First-principles data

Compound	Symmetry	System	observed	Functional	Result
orthorhombic Y3Ru2Ga9	Immm, No. 71	-	-	r2SCAN	theoretical density 7.39 g cm⁻³; decomposition energy (negative if stable) 13 meV per atom; cohesive energy (E_coh) 4.25 eV atom⁻¹; total density of states (TDOS) at EF 0.31 per eV per atom
monoclinic CdSb2F8	C2/c, No. 15	-	-	optB86b-vdW	theoretical density 5.19 g cm⁻³; decomposition energy (negative if stable) 30 meV per atom
tetragonal Ti6TaRh5	P4/mmm, No. 123	-	-	r2SCAN	theoretical density 8.97 g cm⁻³; decomposition energy (negative if stable) 41 meV per atom; cohesive energy (E_coh) 5.95 eV atom⁻¹; total density of states (TDOS) at EF 0.96 per eV per atom
sulvanite Cu3NbS4	P-43m	-	-	r2SCAN	theoretical density 4.14 g cm⁻³; decomposition energy (negative if stable) -59 meV per atom; cohesive energy (E_coh) 4.46 eV atom⁻¹
trigonal Mg2GeO4	P-3m1, No. 164	-	Mg2GeO4 (olivine, Pnma): density 4.029 g/cm³ (single crystal, 298 K)	r2SCAN	theoretical density 4.00 g cm⁻³; decomposition energy (negative if stable) 72 meV per atom; cohesive energy (E_coh) 5.16 eV atom⁻¹
Ti2CS	P63/mmc	-	density 4.6 g/cm³ (211 MAX phase)	r2SCAN	theoretical density 4.66 g cm⁻³; decomposition energy (negative if stable) -55 meV per atom; cohesive energy (E_coh) 6.41 eV atom⁻¹; total density of states (TDOS) at EF 0.24 per eV per atom
rhombohedral ScGa(BO3)2	R-3, No. 148	-	-	r2SCAN	theoretical density 4.16 g cm⁻³; decomposition energy (negative if stable) 0 meV per atom; cohesive energy (E_coh) 6.44 eV atom⁻¹
orthorhombic TiW5	Cmmm, No. 65	-	-	r2SCAN	theoretical density 16.91 g cm⁻³; decomposition energy (negative if stable) 34 meV per atom; cohesive energy (E_coh) 7.46 eV atom⁻¹; total density of states (TDOS) at EF 0.50 per eV per atom
orthorhombic Rh4SnSb	Pmn21, No. 31	-	-	r2SCAN	theoretical density 11.38 g cm⁻³; decomposition energy (negative if stable) 9 meV per atom; cohesive energy (E_coh) 4.96 eV atom⁻¹; total density of states (TDOS) at EF 0.76 per eV per atom
cubic Mo3Al2C	P4132, No. 213	-	-	PBEsol	theoretical density 7.41 g cm⁻³; decomposition energy (negative if stable) 53 meV per atom; total density of states (TDOS) at EF 0.64 per eV per atom
monoclinic MgScAlO4	P21/m, No. 11	-	-	r2SCAN+rVV10	theoretical density 3.54 g cm⁻³; decomposition energy (negative if stable) 36 meV per atom; cohesive energy (E_coh) 6.47 eV atom⁻¹
tetragonal W2CuAl5	P4/mmm, No. 123	-	-	r2SCAN	theoretical density 8.10 g cm⁻³; decomposition energy (negative if stable) 30 meV per atom; total density of states (TDOS) at EF 0.09 per eV per atom
monoclinic Zn3SbI2Cl	Pm, No. 6	-	-	r2SCAN+rVV10	theoretical density 4.67 g cm⁻³; decomposition energy (negative if stable) 47 meV per atom; cohesive energy (E_coh) 2.29 eV atom⁻¹
tetragonal FeCrWO6	P42nm, No. 102	-	-	r2SCAN+U	theoretical density 6.77 g cm⁻³; decomposition energy (negative if stable) 5 meV per atom
monoclinic ordered BeTe0.6Se0.4	C2, No. 5	-	-	r2SCAN+rVV10	theoretical density 4.83 g cm⁻³; decomposition energy (negative if stable) 27 meV per atom; cohesive energy (E_coh) 3.86 eV atom⁻¹
tetragonal RaTe3O8	P42/m, No. 84	-	-	r2SCAN+rVV10	theoretical density 7.19 g cm⁻³; decomposition energy (negative if stable) 45 meV per atom; cohesive energy (E_coh) 4.20 eV atom⁻¹
monoclinic Gd2Mn2Si2C	C2/m, No. 12	-	-	r2SCAN	theoretical density 6.94 g cm⁻³; decomposition energy (negative if stable) -28 meV per atom; cohesive energy (E_coh) 5.10 eV atom⁻¹; total density of states (TDOS) at EF 0.38 per eV per atom
Hf2SnN MAX phase	P63/mmc	-	-	r2SCAN	theoretical density 12.26 g cm⁻³; decomposition energy (negative if stable) 63 meV per atom; cohesive energy (E_coh) 6.33 eV atom⁻¹; total density of states (TDOS) at EF 0.38 per eV per atom
tetragonal In5Bi2Te	I4/mcm, No. 140	treated as non-magnetic	-	r2SCAN+rVV10	theoretical density 8.16 g cm⁻³; cohesive energy (E_coh) 2.64 eV atom⁻¹; total density of states (TDOS) at EF 0.48 per eV per atom
tetragonal NiNbO4	I41md, No. 109	-	-	r2SCAN	theoretical density 5.62 g cm⁻³; decomposition energy (negative if stable) 71 meV per atom; cohesive energy (E_coh) 5.79 eV atom⁻¹
triclinic GaSiO3	P1, No. 1	-	-	r2SCAN	theoretical density 3.25 g cm⁻³; decomposition energy (negative if stable) 113 meV per atom; cohesive energy (E_coh) 5.61 eV atom⁻¹
rhombohedral CaHf3N4	R-3m, No. 166	-	-	r2SCAN	theoretical density 10.72 g cm⁻³; cohesive energy (E_coh) 6.90 eV atom⁻¹; total density of states (TDOS) at EF 0.19 per eV per atom
orthorhombic Sr2Pd3As3	Immm, No. 71	-	-	r2SCAN	theoretical density 7.06 g cm⁻³; decomposition energy (negative if stable) -7 meV per atom; cohesive energy (E_coh) 4.01 eV atom⁻¹; total density of states (TDOS) at EF 0.30 per eV per atom
hexagonal WRu7	P-6m2, No. 187	-	-	r2SCAN	theoretical density 13.43 g cm⁻³; decomposition energy (negative if stable) -5 meV per atom; cohesive energy (E_coh) 6.54 eV atom⁻¹; total density of states (TDOS) at EF 0.76 per eV per atom